Simulation summary

Within DFT-r2SCAN, Na2KSbSe3S (space group Cm, no. 8) is found to have an effective mass of electrons of 0.80 m0. Cd3SnS2Se2 (space group Cmmm) was studied in DFT-PBEsol, where its lowest zone-center optical phonon frequency (negative if imaginary) equals 33.78 cm^-1. Within PET-MAD-S 1.6 (machine-learned potential), Nb2HfN (space group P4/nmm, no. 129) (+3% equibiaxial strain in (001)) is found to have a lowest zone-center optical phonon frequency (negative if imaginary) of 67.40 cm^-1. Within PET-MAD-S 1.6 (machine-learned potential), Ag5MgSr (space group I-4m2, no. 119) is found to have a bulk elastic modulus of 60 GPa. RuHf2 (space group P4/mmm, no. 123) was studied in DFT (LDA), where its N(E) within ~0.2 eV of EF equals 0.650 states/eV per atom. SnMg2GeSe6 (space group R3, no. 146) was studied in DFT-PBEsol, where its average volume per atom equals 23.2 Å3/atom. Within DFT-PBEsol, BeCN2 (space group I-4m2) (-1% uniaxial strain along [001]) is found to have an average volume per atom of 9.4 Å3/atom. ZrRhAl2 (space group P4/mmm) was studied in SCAN, where its N(E) within ~0.2 eV of EF equals 0.591 states/eV per atom and its average electron speed at the Fermi level equals 4.533 10⁵ m/s. Ca3Se2Te (space group P-3m1, no. 164) was studied in DFT-r2SCAN, where its bulk elastic modulus equals 47 GPa. BaHOBr (space group P63mc) was studied in DFT-HSE06, where its density ρ equals 4.058 g/cc, its mean nearest-neighbour (NN) spacing equals 1.931 angstrom, its lattice parameter a equals 4.483 angstrom, its cell parameter along the c axis equals 11.01 angstrom and its mean distance d_avg of the 3 nearest atoms from the Ba site equals 2.668 angstrom. Ta3Te (space group Pm-3n, no. 223) was studied in DFT-r2SCAN, where its density ρ equals 15.14 g/cc, its mean nearest-neighbour (NN) spacing equals 2.717 angstrom, its lattice parameter a equals 5.278 angstrom and its mean distance d_avg of the 14 nearest atoms from the Ta site equals 3.067 angstrom. Ni2ZrMg (space group P4/mmm, no. 123) was studied in DFT-HSE06, where its average volume per atom equals 15.6 Å3/atom.